DFT results

| crystal | system | theory | remark | neon partial charge from Bader analysis [e] | largest single-atom displacement of the glass network [Å] | strain energy E<sub>strain</sub> of the host glass [eV] |
|---|---|---|---|---|---|---|
| amorphous GeS2 | one Ne atom, at one cell's bottleneck, in a ring of 9 Ge and 8 S atoms, centred 2.4 Å from the nearest atom of the undisturbed glass, closest contact Ne to S 2.84 Å, at the transition state | r2SCAN+rVV10 | a learned potential made the glass; the top is approximate, as no saddle converged | -0.04 | 0.47 | 0.17 |